{"compound": "Sr₂Ni₂O₅", "space_group": "P4/mmm", "method": "SevenNet-l3i5 (machine-learned potential)", "lowest zone-center optical phonon frequency (negative if imaginary) [cm^-1]": 93.36}
{"compound": "Ti₂TaRu₃", "space_group": "P4/mmm", "method": "GGA-PBE", "density of states N(E) averaged over approximately EF ± 0.2 eV [states/eV per atom]": 0.515}
{"compound": "InB3N2P2", "space_group": "Pmm2", "method": "PBE+D3(BJ)", "theoretical bandgap energy [eV]": 0.00}
{"compound": "YScGaN₃", "space_group": "Cm", "system": "+3% (001) biaxial strain", "method": "PET-MAD-S 1.6+D3(BJ) (machine-learned potential)", "volume per atom [Å3/atom]": 12.3}